First-principles data

With LDA, we obtain for tetragonal (P42/nmc) ZrO2 (clamped to the polar phase's (011) plane at +1% biaxial strain, in its own lowest orientation) (remark: the same calculation in r2SCAN+rVV10 missed its lab check) an energy difference from the polar Pca2_1 film, E − E_film(Pca2_1) of 33.6 meV per formula unit. With HSE06 on r²SCAN+rVV10 geometries, we obtain for La-substituted Pbca HfO2 (antipolar orthorhombic), La/(all cations) = 12.5%, compensating O vacancy site fraction = 3.12% (0% biaxial strain relative to the polar phase's (111) plane, lowest-energy orientation for this phase, one Hf28La4O62 SQS cell) (remark: not checked against measurements) an energy difference from the polar Pca2_1 film, E − E_film(Pca2_1) of 1.6 meV per formula unit.